| Crystal | Space group | Case | Functional | Remark | Result |
|---|---|---|---|---|---|
| CrIr3 | Pm-3m, #221 | uniaxial strain ε = +3% along [111] | r²SCAN+SOC | - | mean density of states in a window of roughly ±0.2 eV centred on E_F 0.711 states/eV per atom; maximum local spin moment 2.567 μ_B; maximum on-site orbital magnetic moment (absolute value) 0.086 μ_B |
| GeB2ZrS3O3 | P1, #1 | - | hybrid DFT (HSE06) | doubtful | harmonic mean of the directional hole effective masses 2.016 mₑ |
| Mg4ZnCdO6 | C2/m, #12 | - | DFT (PBEsol) | - | average high-frequency dielectric constant 4.057; orientationally averaged refractive index in the long-wavelength limit 2.014 |
| BaEu4Sc | P4/mmm, #123 | - | DFT (PBEsol) | - | frequency of the lowest Γ-point optical mode (negative values denote imaginary frequencies) 37.09 cm-1 |